First-principles data

formula & symmetry & case & theory & remark & result \\
\hline
P42/nmc ZrO2 containing 3.12% uncompensated V_O per O site & - & in-plane lattice fixed to that of the (111)-oriented polar phase under -2% biaxial strain, own lowest-energy orientation, Zr32O62 supercell & r2SCAN+rVV10 & this method missed its lab check & energy relative to the polar Pca21 film 1.0 meV per formula unit \\
bilayer of GaSe-type GaInS2 (S-In-Ga-S from the bottom) on SnSe2 sliding from AbC AbbA to AbC BccB stacking & - & stacking sequence read from the bottom up, capital letters denote anions, lattice-matched by strain & DFT (LDA) & not checked against measurements; the LDA lacks long-range dispersion & interlayer binding energy (in AbC AbbA stacking) 10.53 meV/Å² \\
wurtzite AlN & No. 186 & Zn_Al–Li_Al pair, charge 0, spin 3/2, about Cs symmetry, nucleus: Al with 4 N at 1.87 to 1.89 Å, 1.89 Å from the atom with the most spin, mean of 2 alike, the lower in isotropic coupling's size of 2 such & DD-PBE0 on HSE06 geometries & the isotropic part lacks core polarization & isotropic ²⁷Al hyperfine coupling a -8.79 MHz; axial ²⁷Al hyperfine coupling b (A∥ = a + 2b) 0.36 MHz \\
hexagonal GaN & No. 186 & Be interstitial at the perfect 1/3⟨11-20⟩(0001) screw dislocation, Burgers vector 1/3⟨11-20⟩, line along ⟨11-20⟩, core structure: shuffle set, in the middle of a six-membered ring, one defect per 12.7 Å of line & DFT (r2SCAN) & - & distance from Be to its nearest atom (in the bulk, charge +2) 1.68 Å; Löwdin charge of Be (in the bulk, charge +2) 1.62 e \\
single hydrogen atom on an unsupported h-BN monolayer missing one nitrogen atom & - & relaxed defect asymmetric between its two sides, one designated the upper & r2SCAN+rVV10 & r2SCAN+rVV10 missed the one such barrier measured & energy relative to the free atom (at the transition state for passing through) -2.11 eV; energy relative to ½ H2 (at the transition state for passing through) 0.22 eV; energy relative to an adatom on the pristine sheet (at the transition state for passing through) -2.04 eV \\
one Cd atom on a free-standing InSe monolayer missing one Se atom from its upper face & - & - & HSE06+rVV10 on r2SCAN+rVV10 geometries & the same calculation in r2SCAN+rVV10 missed its lab check; a lower state that displaces an atom of the sheet isn't counted & binding energy (at its deepest site, against the free atom, positive if bound) 0.35 eV; energy relative to an adatom on the pristine sheet (at its deepest site) -0.14 eV \\
monoclinic ZrO2 & No. 14 & Hf_Zr–C_O pair, charge -1, spin 1/2, on the O site with 4 Zr at a mean 2.21 Å, about C1 symmetry, nucleus: Zr with 6 O at 2.05 to 2.31 Å and 1 C at 2.27 Å, 2.27 Å from the atom with the most spin & r2SCAN on HSE06 geometries & this charge is never the stable one & quadrupole coupling eQVzz/h of ⁹¹Zr -21.9 MHz; net spin on the atom (in its Voronoi cell) 0.092 electrons \\
amorphous In-Zn mixed oxide with a molar In-to-Zn ratio of 2:1 & - & O atom (bonded to 3 In and 1 Zn at 2.18 to 2.28 Å), defect-free, melt-quenched sample 5 & r2SCAN with semicore states & such values missed their lab check; a learned potential made the glass & quadrupole coupling C_Q of ¹⁷O 2.77 MHz \\
the gas-phase protolysis MoH2(EtCp)2 + HI → MoH2(EtCp)I + EtCpH & - & EtCpH: 1-ethylcyclopentadiene & PW6B95-D3(BJ)//ωB97X-D3(BJ) & the same calculation in ωB97M-V missed its lab check on transition metals' reaction enthalpies & reaction enthalpy at 298 K 130.2 kJ/mol \\
a single Bi adatom at a close-packed step of V(110) & - & - & DFT-PBEsol & the same calculation in r2SCAN+rVV10 missed its lab check on metal adatoms; the adatom is metastable, as it's lower once it enters or rearranges the surface & adsorption energy at the step's foot, from the free atom (negative if bound) -5.128 eV \\
second transition state in the aqueous cleavage of the Si-Ge bond of SiH(GeH3)(OH)-GeH3 (a cluster model of SiGe) by F⁻ with NH4⁺ & - & 3 further explicit waters, etchant at 1 mol/L, its parts already together, associative path; at this point: Si-Ge breaks & B3LYP-D4/C-PCM & - & Si-Ge distance (bond to the leaving group) 3.501 Å; magnitude of the imaginary frequency 67 cm-1 \\
corundum (Al2O3) & - & V_O–Ca_Al pair, charge 0, spin 1/2, about C1 symmetry, nucleus: O with 4 Al at 1.87 to 1.98 Å, 3.28 Å from the atom with the most spin & r2SCAN on HSE06 geometries & - & quadrupole coupling eQVzz/h of ¹⁷O 2.17 MHz; net spin on the atom (in its Voronoi cell) 0.056 electrons \\
AlH(EtCp) adsorbed on Al-terminated NiAl(100) & - & - & rev-vdW-DF2 & an adsorbate's ring lies on the surface, and has nearly left its metal; some starts fell apart, so it may be short-lived & net Bader charge on the adsorbate -3.09 e; work function change on adsorption (one adsorbate per 1.0 nm²) -0.13 eV; highest harmonic wavenumber of the adsorbate 2998 cm-1 \\
hydroxylated anatase TiO2(001) at a terminal OH coverage of 4.7 nm⁻² & - & C atom (bonded to H, C and N; 1.2 Å above the adsorbate-free surface's top heavy atom) of intact adsorbed imidazole, coverage 0.78 × 10¹⁴ cm⁻² & r2SCAN on r2SCAN+rVV10 geometries & the real surface's full reconstruction is left out & Bader charge of C (ground state) 0.44 e; Bader charge of C (with the core hole, counting its charge) -0.78 e; adsorbate's gain of Bader electrons with the core hole (which overstates the charge transfer) 0.13 \\
Si4O5N2 on Si(001) & - & Si atom (bonded to 1 H at 1.50 Å and 3 Si at 2.36 to 2.43 Å; bonded to the added H; 0.8 Å into the Si from the interface) at an O vacancy with added H (charge +1; 0.1 Å into the Si from the interface) in a stack & HSE06 ΔSCF & atoms' shifts narrowly missed their lab check; one small model of the interface; the frozen core made Si's shifts 12% too large in test molecules & core-level Si 2p binding-energy shift (relative to the mean line inside the Si without the defect) 0.76 eV \\
a-InGaZnO (In:Ga:Zn = 4:2:3) & - & O atom (bonded to 1 In, 1 Ga and 1 Zn; 3.72 Å from the defect) at an O vacancy with one H 2.2 Å away (charge -1; as H on metal; the missing O was bonded to 1 In, 1 Ga and 2 Zn; the metals nearest to the vacant site are Zn at 1.4 Å, Ga at 1.5 Å, Zn at 2.0 Å, In at 2.4 Å and Zn at 3.4 Å) & LAK on r2SCAN geometries & such values missed their lab check; a learned potential made the glass; it may ionize in a larger cell; metals trap two of the electrons, and in HSE06 such forms are almost never as stable as charge +1 & quadrupole coupling C_Q of ¹⁷O 3.91 MHz \\